Computed values

Mo2As2O in R-3m, +3% uniaxial strain along [0001]
functional: GGA-PBE
DOS within ~0.2 eV of EF: 0.809 states/eV per atom

SnI4 in P-43m
functional: rev-vdW-DF2
lowest Γ-point phonon frequency excluding acoustic modes (imaginary reported as negative): 41.00 cm-1

BAlSb2 in R3m, +0.5% biaxial strain in the (0001) plane
functional: vdW-DF-C09
V/N: 24.2 Å3/atom

Sc3SnC in Pm-3m
functional: DFT-LDA
DOS within ~0.2 eV of EF: 0.489 states/eV per atom